Simulation summary

HgAs₂ (mercury arsenide) in P-3m1 / r2SCAN+rVV10 / Pugh's ratio B/G 2.27 / longitudinal wave velocity 2.44 km/s / shear wave velocity 1.29 km/s / average speed of sound 1.44 km/s / ΘD 143 K / κL,min 0.31 W/m·K
Cu₆RhF₁₂ (copper rhodium fluoride) in R-3 / r2SCAN+U / plasma frequency 0.83 eV / Fermi-surface rms average of vF 0.85 ×10⁵ m/s / interconnect figure of merit ρλ 64.1 ×10⁻¹⁶ Ω m² / ωp,min 0.36 eV / largest principal plasma frequency 0.99 eV / figure of merit ρλ along the optimal transport axis 46.5 ×10⁻¹⁶ Ω m²